Q: What does r2SCAN give for an In atom (with a share of the trapped electrons; neighbours O at 2.12, 2.14, 2.27 and 2.44 Å; nearest metal In at 2.81 Å; 1.73 Å from the defect) at an O vacancy (charge 0; the missing O was bonded to 2 In and 1 Zn; nearest metals In at 1.7 Å, In at 2.0 Å, Zn at 2.6 Å, Ga at 3.4 Å and Ga at 3.7 Å) in amorphous InGaZnO4 (remark: not checked against measurements; a learned potential made the glass; with the core hole its sign may differ)?
A: The In 1s binding energy shift without final-state effects, relative to the In average in the defect-free film is 0.34 eV and the defect-induced initial-state shift in the In 1s binding energy of the same atom is 0.48 eV.

Q: What does r2SCAN give for an In atom (bonded to 5 O; 3.02 Å from the defect) at an O vacancy holding two H (charge 0; as two H on metals; the missing O was bonded to 4 In; nearest metals In at 2.0 Å, In at 2.1 Å, In at 2.9 Å, In at 3.2 Å and In at 3.6 Å) in amorphous In2O3 (remark: not checked against measurements; a learned potential made the glass; the structure isn't a minimum in HSE06; with the core hole its sign may differ)?
A: The In 1s binding energy shift without final-state effects, relative to the In average in the defect-free film is 0.22 eV and the defect-induced initial-state shift in the In 1s binding energy of the same atom is 0.32 eV.

Q: What does r2SCAN give for an In atom (bonded to 5 O; 3.18 Å from the defect) at interstitial H (charge +1; as a hydroxyl; nearest metals In at 2.5 Å, In at 2.6 Å, In at 2.8 Å, In at 2.9 Å and In at 2.9 Å) in non-crystalline In–Ga–Zn oxide with [In]:[Ga]:[Zn] = 10:1:1 (remark: not checked against measurements; a learned potential made the glass; the structure isn't a minimum in HSE06; includes a lasting rearrangement of the glass; without the cell's charged background, about 0.2 eV higher per unit of positive charge; with the core hole its sign may differ)?
A: The In 1s binding energy shift without final-state effects, relative to the In average in the defect-free film is -0.20 eV and the defect-induced initial-state shift in the In 1s binding energy of the same atom is -0.06 eV.

Q: What does r2SCAN give for an In atom (bonded to 5 O; 3.18 Å from the defect) at an O vacancy holding one H (charge +1; as H on metal; the missing O was bonded to 1 In and 3 Zn; nearest metals Zn at 2.0 Å, Zn at 2.1 Å, Zn at 2.4 Å, In at 2.5 Å and In at 3.0 Å) in amorphous In-Ga-Zn oxide (In:Ga:Zn = 3:1:1) (remark: not checked against measurements; a learned potential made the glass; without the cell's charged background, about 0.2 eV higher per unit of positive charge; with the core hole its sign may differ)?
A: The In 1s binding energy shift without final-state effects, relative to the In average in the defect-free film is 0.15 eV and the defect-induced initial-state shift in the In 1s binding energy of the same atom is -0.01 eV.